At the r2SCAN level, GdIrO3 (space group Imm2) shows an energy of formation of -2.15 eV/atom. According to r2SCAN, SrMo₅O₈ (space group P2₁/c, monoclinic) has a shear modulus of 96 GPa and a Young's modulus of 245 GPa. At the r2SCAN level, Ag₂TiWO₆ (space group P-1, triclinic) (non-spin-polarized) shows a calculated band gap of 1.97 eV. According to r2SCAN+U, ordered W₀.₅Mo₀.₅O₂ (space group Pmc2₁, orthorhombic) has a density of 7.35 g/cm³ and an energy above competing phases of 120 meV/atom. At the r2SCAN level, Sc3Co3InGe2 (space group P-62m) (remark: the magnetic order is undecided) shows a largest atomic moment of 1.62 μB, a magnetisation of 0.00 T, a size of the spin polarisation at Fermi level of 0.00 % and a lead of parallel spins over the best other order of -40 meV per magnetic atom. At the PBEsol level, Ti₅Co₂ZnC₅ (space group P4/mmm, tetragonal) shows a density of 5.95 g/cm³, an energy above competing phases of 49 meV/atom and a states at Fermi level of 0.46 per eV per atom. At the r2SCAN level, TiRu₃O₈ (space group Immm, orthorhombic) shows a shear modulus of 102 GPa and a Young's modulus of 269 GPa. At the r2SCAN+rVV10 level, MgSnO (space group Pmmm, orthorhombic) shows a volume of 15.3 Å³/atom. According to r2SCAN, LuCo4Ge2 (space group P42/mnm) has an energy of formation of -0.29 eV/atom. At the r2SCAN level, MoCr₃H₄ (space group P6₃/mmc, hexagonal) shows an energy of formation of 0.09 eV/atom. At the r2SCAN+rVV10 level, Cs2CeF6 (space group Cmcm) shows an energy of formation of -3.68 eV/atom. At the r2SCAN level, Y₃GaO₆ (space group Ia-3, cubic) shows a volume of 13.6 Å³/atom.